Computed values

1. Au2Sr (space group Fd-3m, #227): SevenNet-l3i5 (machine-learned potential) E_f -0.61 eV/atom
2. Zn2GaPN4 (space group I-4), +1% biaxial strain in the (001) plane: HSE06 (remark: without LO-TO splitting) ω_max(Γ) 898 cm⁻¹